1. C2H6 adsorbed on Pt(111): optB88-vdW//rev-vdW-DF2 (remark: the same calculation in rev-vdW-DF2 missed its lab check) adsorption energy E_ads (negative = bound) -0.35 eV, formation energy (reference species: CH₄(g), H₂(g)) 0.36 eV
2. single Cu atom on defective monolayer h-BN (free-standing, single N vacancy), at the saddle point for penetration through the sheet: r2SCAN+rVV10 height relative to the layer mid-plane (negative below) 0.00 Å, QTAIM charge of Cu -0.17 e, Hirshfeld magnetic moment of Cu 0.00 μB, total magnetization 0 μB, nearest-neighbour Cu–B distance 1.79 Å, ΔE_def(sheet) 2.64 eV